DFT results

With r2SCAN meta-GGA, we obtain for K2AgMnBr6 (C2/m) (AFM, alternating (001) planes) a net moment of 0.00 μB per atom. Calculations on TaPt2Pd (Pmmn) with vdW-DF yield an energy of formation of -0.65 eV per atom. Calculations on Cr7S8 (C2/m) (with the lattice vectors of Cr7Se8) with DFT (PBEsol) yield a density of states within about 0.4 eV of the Fermi level of 0.596 states/eV per atom, a spin polarisation near the Fermi level of 44.82 % and a largest spin moment on one atom of 3.378 μB. With HSE06 hybrid DFT, we obtain for Y6Cu4AgAu (I4/mmm) a density of states within about 0.4 eV of the Fermi level of 0.529 states/eV per atom. With MACE-MPA-0 (machine-learned potential), we obtain for BaYLiSe3 (Cmcm) an energy of formation of -1.84 eV per atom. Calculations on Y2S3 (Fddd) (ε_biax = +2% in the (001) plane, all other strains zero) with DFT (PBEsol) yield a mean electron mass of 0.47 electron masses. Calculations on NbPtS2Se2 (Pm) (at 2 GPa) with r2SCAN+D3(BJ) yield a volume of 19.6 Å³ per atom. With OFR2, we obtain for RbPbRhF6 (F-43m) (P = 6 GPa) a volume of 13.1 Å³ per atom. Calculations on Pb5Se3Te2 (R-3m) with DFT (PBEsol) yield an energy of formation of -0.47 eV per atom. Calculations on Ni (Fm-3m) (-0.75% uniaxial strain along [111]) with vdW-DF-cx yield a density of states within about 0.2 eV of the Fermi level of 1.692 states/eV per atom, a mean Fermi velocity of 2.822 10⁵ m/s, a spin polarisation near the Fermi level of -79.93 %, a largest spin moment on one atom of 0.616 μB, an energy relative to the unstrained cell of 0.624 meV/atom and a uniaxial stress, positive in tension of -2.585 GPa. In experiments on unstrained Ni (fcc, Fm-3m), the ordered moment is 0.6 μB (for Ni, 0 K, neutron diffraction). With PET-OMAD-S (machine-learned potential), we obtain for Ga2AlB2P5 (R3m) an energy of formation of -0.22 eV per atom. Calculations on BaAlGe (P-6m2) with WC yield a density of states within about 0.2 eV of the Fermi level of 0.551 states/eV per atom and a mean Fermi velocity of 4.501 10⁵ m/s.